Computed values

Mg4IrPtIn2 (11-20) surface [P-6m2], 11.5 Å thick film; HSE06; WF 4.23 eV
PtPd2Au [R-3m]; EAM (force field); mean atomic volume 15.3 Å3/atom
Y3Sc2 [C2/c]; PET-MAD-S 1.6 (machine-learned potential); mean atomic volume 30.0 Å3/atom
CaTiO3 (10-11) surface [R-3], 17.4 Å thick film; HSE06; calculated band-gap energy 5.01 eV [lab value: bulk CaTiO3 (Pnma): band gap 3.4 eV]
IrNi2Ge2Si [P4mm]; r2SCAN+rVV10; mean atomic volume 13.5 Å3/atom
MgCd2Se3 (110) surface [C2/m], 11.2 Å thick film; r²SCAN; IP 5.19 eV
Ag8Cu [P-3m1], neutral interstitial Cu, 36-atom host supercell, Ag-rich regime; PBEsol; defect formation enthalpy ΔHf 1.37 eV
NbIr3Al2 [P4/mmm]; r²SCAN; a-axis lattice constant 2.920 Å; unit-cell edge length c 10.02 Å; calculated density 14.07 g/cm3; mean nearest-neighbour distance 2.615 Å; Al–neighbour distance averaged over the 8 closest atoms 2.579 Å
In2GaAl3As6 [P3m1], neutral vacant Al site (site 1 of 3), 36 atoms/cell; mBEEF (remark: doubtful); net spin magnetisation per cell 0.333 Bohr magnetons; highest spin moment of any atom 0.037 Bohr magnetons
La2AlSi [P2_1/m]; r²SCAN; density of states within about 0.2 eV of the Fermi energy 0.841 states/eV per atom
ordered Cd0.75Hg0.25Se [Pmc2_1], neutral Hg antisite on the Cd site (site 1 of 2), 32-atom supercell, referenced to the pure elements; MACE-MPA-0 (machine-learned potential); defect formation enthalpy ΔHf 0.86 eV
Mo2RhNi (100) surface [I4/mmm], 7.5 Å thick film; r²SCAN; density of states within about 0.2 eV of the Fermi energy 0.869 states/eV per atom
LaScCu3Ni [P3m1]; PBEsol; density of states within about 0.4 eV of the Fermi energy 0.685 states/eV per atom; ΔH_mix relative to LaScCu4 (P6/mmm) and LaScNi4 (P6/mmm) -5.509 meV atom⁻¹
BaSrCa4P2Sb2 [I4mm]; PBE0-1/3; mean atomic volume 36.6 Å3/atom
In6Ga2As7Sb [Cm], Mg incorporated on the In sublattice (site 2 of 6), substituted fraction x = 1/18; SG4 (remark: doubtful: it includes the strain energy of another functional's geometry); energy of substitution 0.05 eV
La2Ni4AgP3 [P-4m2], neutral vacant La site, 30 atoms/cell; BEEF-vdW; density of states within about 0.4 eV of the Fermi energy 0.597 states/eV per atom
Sn8Ge2S9Se [P1], neutral vacant Sn site (site 3 of 8), 40-atom supercell, referenced to the pure elements; N12 (remark: doubtful: it includes the strain energy of another functional's geometry); defect formation enthalpy ΔHf 0.29 eV
ordered ZrIn0.5Al0.5 (110) surface [Pmmm], 5.0 Å thick film; SG4; specific surface energy 1.65 J/m²
LuBiO4 (010) surface [C2/c], 5.5 Å thick film; PBEsol; IP 6.93 eV
RaFAt [P4/nmm]; mBEEF (remark: doubtful: it includes the strain energy of another functional's geometry); ΔEf -3.11 eV per atom
A15 Cr, substitutional Ti atom (14-fold site), substituted fraction x = 1/32; r2SCAN+rVV10; energy of substitution 0.28 eV
TaNb2O6 (101) surface [P4_2/mnm], 8.6 Å thick film; r²SCAN; specific surface energy 1.65 J/m²
Ir3CuZn4 [I4/mmm], (100) surface, 4.2 Å film; r2SCAN+SOC (remark: doubtful: it includes the strain energy of another functional's geometry); specific surface energy 1.73 J/m²
Mg3AlSc2Cd2 [Immm]; r2SCAN-L; calculated band-gap energy 0.00 eV